Crystal & Space group & Case & Method & Mean nearest-neighbor separation [Å] & Minimum first-shell distance around Cu [Å] & Longest Cu bond length in the first coordination shell [Å] \\
\hline
tetragonal Ni$_{6}$CuAl & P4/mmm, tetragonal & +3.6% shear strain between [001] and [110] & PBEsol & 2.441 & 2.437 & 2.500 \\